Compound & System & Theory & Remark & ΔE_ads (negative means binding) [eV] \\
\hline
Hf(NMe2)4 adsorbed on hydroxylated β-Ga2O3(010), with 5.8 terminal OH and 5.8 bridging OH per nm² & coverage 0.73 per nm², intact & HSE06-D3//r²SCAN+rVV10 & not checked against measurements; at best metastable, as a reacted form is lower in r2SCAN+rVV10 & -1.69 \\